Computed values

Within r2SCAN+rVV10, Al5Sb3Po3 in Pmm2 is found to have a formation energy from the elements of -0.24 eV per atom.

Within DFT (r2SCAN), tetragonal MnNi12Si3 in P4/mmm is found to have a formation energy from the elements of -0.36 eV per atom.

Within r2SCAN+rVV10, triclinic C16H22O10Pb2 in P-1 is found to have a formation energy from the elements of -0.56 eV per atom.

Within DFT (r2SCAN), tetragonal RhPd2Bi in P4/mmm is found to have a formation energy from the elements of -0.13 eV per atom.

monoclinic Cs2AgCo3F12 in C2/m was studied in r2SCAN+U, where its formation energy from the elements equals -2.33 eV per atom.

Within r2SCAN+rVV10, Sn2H3CPO3Cl2 in P-1 is found to have a formation energy from the elements of -1.23 eV per atom.

tetragonal Mn2Ni9Ga in P4/mmm was studied in DFT (r2SCAN), where its formation energy from the elements equals -0.23 eV per atom.

triclinic C8H6ClNO4 in P-1 was studied in r2SCAN+rVV10, where its formation energy from the elements equals -0.26 eV per atom.

Within DFT (r2SCAN), rhombohedral La2Rh2Zn15 in R-3m is found to have a formation energy from the elements of -0.36 eV per atom.

Within DFT (r2SCAN), Ba7Ir(BO3)6 in R-3 is found to have a formation energy from the elements of -2.80 eV per atom.

Within r2SCAN+U, Cs3Ca2PuO6 in C2/m is found to have a formation energy from the elements of -2.58 eV per atom.

Within r2SCAN+rVV10, monoclinic Tl2ScPuSe4 in P2/m is found to have a formation energy from the elements of -1.41 eV per atom.

tetragonal MoPt6Al in P4/mmm was studied in DFT (r2SCAN), where its formation energy from the elements equals -0.47 eV per atom.

Within DFT (r2SCAN), NiPt2Cu2 in C2/m is found to have a formation energy from the elements of -0.11 eV per atom.

Within r2SCAN+rVV10, monoclinic C14H12N4PbS2 in Pc is found to have a formation energy from the elements of -0.01 eV per atom.

Within DFT (r2SCAN), tetragonal CaNi4In6 in I-42m is found to have a formation energy from the elements of -0.30 eV per atom.

tetragonal Eu2CuO4 in I4/mmm was studied in r2SCAN+U, where its formation energy from the elements equals -2.55 eV per atom.

Within r2SCAN+U, Li2PbVCl6 in R3 is found to have a formation energy from the elements of -1.68 eV per atom.

CoNi2CuN in P4/mmm was studied in DFT (r2SCAN), where its formation energy from the elements equals 0.01 eV per atom.

Within DFT (r2SCAN), cubic K3Ag4F12 in Im-3 is found to have a formation energy from the elements of -1.89 eV per atom.

Within DFT (r2SCAN), rhombohedral CoNi2Cu in R-3m is found to have a formation energy from the elements of 0.03 eV per atom.

Within DFT (r2SCAN), orthorhombic Nb2Al3 in Fdd2 is found to have a formation energy from the elements of -0.37 eV per atom.

Within r2SCAN+rVV10, orthorhombic Sr3Sb2 in Pnma is found to have a formation energy from the elements of -1.26 eV per atom.

monoclinic Y5Rh2O12 in C2/m was studied in DFT (r2SCAN), where its formation energy from the elements equals -2.87 eV per atom.

Sr2Pd6As in C2/m was studied in DFT (r2SCAN), where its formation energy from the elements equals -0.60 eV per atom.

monoclinic Ni2VTeSe2 in P21/m was studied in r2SCAN+rVV10, where its formation energy from the elements equals -0.50 eV per atom.

orthorhombic Sr5In2Bi6 in Pbam was studied in r2SCAN+rVV10, where its formation energy from the elements equals -0.86 eV per atom.

V6Mo in C2/m was studied in DFT (r2SCAN), where its formation energy from the elements equals -0.05 eV per atom.

orthorhombic Fe2Si in Pnma was studied in DFT (r2SCAN), where its formation energy from the elements equals -0.18 eV per atom. Experiment gives Fe2Si (phase not stated) a formation enthalpy of -77.9 kJ/mol.

Within DFT (r2SCAN), tetragonal Mn2PtGe in P4/mmm is found to have a formation energy from the elements of -0.45 eV per atom.

hexagonal Ti6RhSe2 in P-62m was studied in DFT (r2SCAN), where its formation energy from the elements equals -0.77 eV per atom.

Within DFT (r2SCAN), orthorhombic YRhCuAu in Pmmm is found to have a formation energy from the elements of -0.55 eV per atom.